electron-induced heterolytic cleavage SiCl$_3$(OCH$_2$CF$_3$) → SiCl$_2$(OCH$_2$CF$_3$)⁺ + Cl⁻ with isomerization of the cation in the gas phase; r²SCAN-D4//ωB97X-D3(BJ) (remark: not checked against measurements); 0 K thermochemical limit for the reaction: 7.79 eV
wurtzite GaN doped with 8.33% La on the cation sites, (0001) epitaxial film, -3% biaxial strain, alloy modeled by one Ga$_{44}$La$_4$N$_{48}$ SQS; r2SCAN (remark: not checked against measurements); unit-cell dimension a: 3.159 Å; unit-cell edge c: 5.360 Å
H$_2$S on Si(111) whose top Si atoms each carry one F, coverage 0.87 × 10¹⁴ cm⁻², molecular state; r²SCAN+rVV10 (remark: an idealized termination); Q$_{Bader}$(adsorbate), net: 0.07 e; adsorbate-induced shift of the vacuum level: -0.31 eV
α-cristobalite SiO2(101) with 4.9 single silanols per nm², reaction O-H* + AlHMe2 → O-AlMe2* + H2 (first ligand exchange), 1.63 nm² cell; HSE06-D3(BJ)//r²SCAN+rVV10; post-reaction slab LUMO (vs. vacuum, any volatile product removed): -1.51 eV
e + HCNH → H + HNC+ + 2e (dissociative ionization, gas phase), parent molecule: iminomethyl radical; r²SCAN-D4//ωB97X-D3(BJ) (remark: not checked against measurements); 0 K thermochemical limit for the reaction: 13.50 eV
pristine NiAl(110), reaction aniline → NHPh* + H* (by N-H scission), in-plane cell area 0.92 nm², pressure of the gas 10 Pa; transition-state theory on r²SCAN+rVV10 (remark: this method missed its lab check on sticking probabilities; assumes that the H is carried off); log10 of the net turnover frequency in s⁻¹ at 150 °C, neglecting competing reactions: 1.2; log10 of the net turnover frequency in s⁻¹ at 250 °C, neglecting competing reactions: 0.9; log10 of the net turnover frequency in s⁻¹ at 350 °C, neglecting competing reactions: 0.7; log10 of the net turnover frequency in s⁻¹ at 450 °C, neglecting competing reactions: 0.6
elementary step C$_2$H$_6$_ad → 2 CH$_3$_ad on Al-terminated Al$_3$Ti(110); rev-vdW-DF2 (remark: this method missed its lab check); intrinsic activation energy of the surface step, from the adsorbed reactant: 2.65 eV; transition-state energy referenced to the vapour-phase reactant: 2.45 eV
AlN in F$\bar{4}$3m, no. 216, substitutional B on the Al site at the (111) intrinsic stacking fault, charge state 0; PBEsol on rescaled r²SCAN geometries (VASP) (remark: not checked against measurements); segregation energy at the site closest to the fault plane (negative = bound): -0.077 eV
amorphous InGaZnO4, Ga atom (bonded to 4 O; 3.89 Å from the defect) at an O vacancy (charge 0; the missing O was bonded to 2 In and 1 Ga; nearest metals In at 1.9 Å, In at 1.9 Å, Ga at 3.0 Å, In at 3.1 Å and Ga at 3.5 Å); r2SCAN (remark: not checked against measurements; a learned potential made the glass; with the core hole its sign may differ); Ga 1s XPS binding energy shift (initial-state approximation) referenced to the mean of all Ga sites in the defect-free film: -0.18 eV; defect-induced initial-state shift in the Ga 1s binding energy of the same atom: -0.04 eV
bare W(110), reaction Mo(C6H6)2 → C12H11Mo* + H* (by C-H scission), 1.13 nm² cell, gas at 10 Pa; transition-state theory on optB88-vdW//r²SCAN+rVV10 (remark: r2SCAN+rVV10 missed its lab check on sticking probabilities; a structure isn't fully relaxed; assumes that the H is carried off; crowded by its periodic images; the adsorbed molecule has a nearly broken bond); log10 of the net turnover frequency in s⁻¹ at 150 °C, neglecting competing reactions: 1.2; log10 of the net turnover frequency in s⁻¹ at 250 °C, neglecting competing reactions: 3.6; log10 of the net turnover frequency in s⁻¹ at 350 °C, neglecting competing reactions: 4.1; log10 of the net turnover frequency in s⁻¹ at 450 °C, neglecting competing reactions: 4.1
wurtzite Al0.83Sc0.17N with La on 12.5% of the cation sites, stress-free, one quasi-random Al34Sc8La6N48 cell; LDA (remark: the same calculation in r2SCAN+rVV10 missed its lab check); kt²: 14.6 %
amorphous In-Ga-Zn oxide (In:Ga:Zn = 4:2:3), In atom (bonded to 6 O at 2.10 to 2.38 Å), defect-free, quenched sample 4; HSE06 on r²SCAN geometries (remark: such values missed their lab check, which had only other elements; a learned potential made the glass); QCC C_Q for In-115: -169 MHz
amorphous phase of In-Ga-Zn-O with 1:1:4 cation stoichiometry, Zn atom (neighbours O at 1.90, 1.94 and 2.07 Å; nearest metal Zn at 2.76 Å; 1.7 Å from the defect) at an O vacancy (charge +1; the missing O was bonded to 1 In and 3 Zn; nearest metals Zn at 1.7 Å, Zn at 1.7 Å, Zn at 1.9 Å, In at 2.4 Å and Ga at 3.6 Å); HSE06 on r²SCAN geometries (remark: a learned potential made the glass; this form is never the stable one in HSE06); integrated s spin density within the atom's PAW sphere: 0.017 electrons; l = 1 projected spin population in the atom's PAW augmentation sphere: 0.030 electrons; net spin of d character in the atom's projector augmented-wave sphere: 0.020 electrons
CH$_3$Cl(ads) on RuAl(100) with Al termination; detailed balance with unit sticking on rev-vdW-DF2 (remark: this method missed its lab check on binding energies); lg(k$_{des}$/s⁻¹) at T = 200 °C: 11.1; lg(k$_{des}$/s⁻¹) at T = 300 °C: 11.6; lg(k$_{des}$/s⁻¹) at T = 400 °C: 11.9
nitrogen substituting for oxygen in amorphous indium gallium zinc oxide (In:Ga:Zn = 5:1:6), O site with Ga, Zn and In neighbors at 1.83, 1.90 and 2.20 Å in the pristine host, Fermi level at the CBM, relative to ½N$_2$ and ½O$_2$; r2SCAN (remark: a learned potential made the glass; not checked against measurements, and a related check on crystals missed; a single hole may be bound too weakly; one site in one model); defect formation energy, q = 0: 4.47 eV
Ru(0001) (clean surface), RuO4 adsorbed on a full inhibitor layer of trimethoxy(propyl)silane (bound by Si(nPr)(OMe)3 → SiC6H15O3* + ½ H2; 1.9 per nm²), slab cell with a surface area of 1.57 nm²; r²SCAN+rVV10; shortest adsorbate–surface O–Ru distance (O of the adsorbate, Ru of the surface): 2.03 Å; precursor Ru height relative to the top of the undisturbed layer (highest heavy atom): -2.5 Å; total Bader charge of the adsorbed molecule: -2.15 e
β-Si3N4(0001) with 6.0 NH2 and 6.0 NH per nm², C atom (in C6H18N3Sn; bonded to 3 H and N; one of 6 alike) of the adsorbed product of the step N-H* + Sn(NMe2)4 → N-Sn(NMe2)3* + HNMe2, coverage 0.67 per nm²; PBEsol ΔSCF on r²SCAN+rVV10 geometries (remark: not checked against measurements; the product may have lower forms); C 1s BE shift vs. C bonded to 3 H and N in Sn(NMe2)4(g): -0.98 eV
interstitial C near the interface of SiO2 on 4H-SiC(11-20), 0.9 Å into the 4H-SiC from interface 1, bonded to 1 C + 2 Si at charge +2, bonded to 1 C + 3 Si at charge -2; TASK (remark: one site in one model; a lower state of another sort isn't counted; the defect moves or rebonds away from this site; the same calculation in HSE06 missed its lab check); position of the +1/0 charge transition level relative to the valence-band maximum of 4H-SiC: 0.59 eV
elementary step H$_2$O* + * → OH* + H* on Mo$_3$Si(110) with Si termination; RPBE//rev-vdW-DF2; intrinsic activation energy of the surface step, from the adsorbed reactant: 0.97 eV; transition-state energy referenced to the vapour-phase reactant: 0.77 eV
amorphous Ga-Zn oxide (Ga:Zn = 1:5), O atom (bonded to 4 Zn; 3.73 Å from the defect) at interstitial H (charge -1; as H on metal; nearest metals Zn at 1.6 Å, Zn at 2.7 Å, Zn at 2.8 Å, Zn at 3.0 Å and Zn at 3.2 Å); r2SCAN (remark: not checked against measurements; a learned potential made the glass; usually not the lowest form at this charge; includes a lasting rearrangement of the glass; without the cell's charged background, about 0.2 eV higher per unit of positive charge; with the core hole its sign may differ); O 1s XPS binding energy shift (initial-state approximation) referenced to the mean of all O sites in the defect-free film: 0.17 eV; defect-induced initial-state shift in the O 1s binding energy of the same atom: 0.12 eV
SiHMe3 adsorbed on bare NiSi(010), in the setting Pnma, whose b is the shortest axis, coverage 0.89 × 10¹⁴ cm⁻², molecular state; rev-vdW-DF2 (remark: the thin slab distorts; the surface is metastable, as it has a lower form); min. d(H–Ni), adsorbate H to surface Ni: 1.67 Å
stack of amorphous SiO2 on amorphous InGaZnO4 (model 2), interface index 1; TASK (remark: one small model of the interface; the same calculation in HSE06 missed its lab check); VB offset (positive when the VBM of a-InGaZnO$_4$ lies above that of a-SiO$_2$): 1.70 eV; CBO, CBM of a-SiO$_2$ minus CBM of a-InGaZnO$_4$: 4.33 eV
pair of neutral Re and Pb atoms in vacuum, best candidate found for the electronic ground state; scalar-relativistic r²SCAN; splitting between the two lowest-energy electron configurations found (R = 0.45 Å): 0.79 eV; splitting between the two lowest-energy electron configurations found (R = 1.3 Å): 0.90 eV; splitting between the two lowest-energy electron configurations found (R = 1.4 Å): 0.04 eV; splitting between the two lowest-energy electron configurations found (R = 1.6 Å): 0.39 eV; splitting between the two lowest-energy electron configurations found (R = 1.8 Å): 0.64 eV
pair of neutral C and Se atoms in vacuum, lowest-energy electronic solution found, interaction potential in units of the bare nucleus–nucleus Coulomb energy; scalar-relativistic r²SCAN (remark: not checked against measurements); screening function χ at an internuclear separation of 0.4 Å: 0.115; screening function χ at an internuclear separation of 0.45 Å: 0.0923; screening function χ at an internuclear separation of 0.5 Å: 0.0750; screening function χ at an internuclear separation of 0.6 Å: 0.0511; screening function χ at an internuclear separation of 0.7 Å: 0.0362; screening function χ at an internuclear separation of 0.8 Å: 0.0257
a parallel bilayer of MoS2 in AbA BcB stacking, at +1% biaxial strain, sites lettered from the bottom, anions in capitals; r²SCAN+rVV10 (remark: not checked against measurements); valence band maximum at the Γ point with respect to the top-surface vacuum level: -5.671 eV; share of the VBM partial charge density in layer 1 from the bottom: 46 %; share of the VBM partial charge density in layer 2 from the bottom: 54 %; CBM energy at the K point referenced to the top-surface vacuum level: -4.608 eV; CBM weight on layer 1 from the bottom: 100 %; CBM weight on layer 2 from the bottom: 0.00 %
interstitial H near the a-Al$_2$O$_3$/a-InGaZnO$_4$ interface, site in a-InGaZnO$_4$ at 4.5 Å from interface no. 1, bound to 1 O in the +1 state and to 1 Ga in the -1 state, Fermi energy at the a-InGaZnO$_4$ valence band edge, vs. H$_2$ molecules; r2SCAN (remark: one site in one model; not checked against measurements); formation energy (q = -1): 2.28 eV
Cu$_2$O(100) model of the Cu native oxide, with 5.6 bridging OH sites per nm², reaction HfCpCl3 → Hf(C5H5)Cl2* + Cl* (with one of the surface's OH pulled off it and onto the Hf, so that the unit has no bond to the surface; HfCpCl3 = trichloro(cyclopentadienyl)hafnium), slab cell with a surface area of 1.43 nm²; r²SCAN+rVV10 (remark: not checked against measurements; a product has no bond to the surface, and might desorb); ΔE$_{rxn}$ (separated reactants → adsorbed products): -1.41 eV
N atom at the coherent Ir/Ru interface with Ir(111) ∥ Ru(0001), one solute atom per 0.77 nm², with Ru strained 0.5% and 0.5% to fit a 1:1 surface-cell match at 0° rotation; RPBE (remark: the same calculation in r2SCAN missed its lab check; an idealized interface, with no sites tried inside the Ru; the conductor would break within itself first); change in Griffith work of interfacial separation per solute atom (Rice-Wang, negative if embrittling), solute on the ruthenium fracture surface: -3.27 eV
hydrogen interstitial defect in a-In-Ga-O, In/Ga = 1/2, sample-averaged value; HISS + transition-state theory with r²SCAN prefactors (remark: a learned potential made the glass; the activation energy is too high, to judge by measurements); Arrhenius E$_a$ of defect diffusivity D, charge +1, 100–400 °C: 1.48 eV
4H-SiC in P63mc, interstitial C next to interstitial C, 4H polytype, charge 0, Cs symmetry, local vibrational mode: the 3rd highest of 7, mainly a stretch of C-C; RPBE at r²SCAN's lattice; vibrational frequency in the harmonic approximation: 1312 1/cm
wurtzite GaN, O interstitial, charge -1, spin 1/2, about Cs symmetry, nucleus: O with 3 Ga at 1.80 to 2.11 Å, part of the defect, 2.1 Å from the atom with the most spin; PBEsol on HSE06 geometries (remark: this charge is never the stable one); Fermi contact hyperfine coupling a$_{iso}$ of ¹⁷O: -70.4 MHz; ¹⁷O anisotropic HFCC A$_{aniso}$ (A∥ = A$_{iso}$ + 2A_aniso): -44.9 MHz; Voronoi spin population of the atom: 0.276 electrons
pair of neutral Co and Te atoms in vacuum, CM-frame energies, classical scattering off the repulsive wall of the lowest electronic state found; scalar-relativistic LDA (remark: not checked against measurements); σ$_m$ at 100 eV: 4.29 Å²; σ$_m$ at 300 eV: 2.76 Å²; σ$_m$ at 1000 eV: 1.50 Å²; σ$_m$ at 3000 eV: 0.798 Å²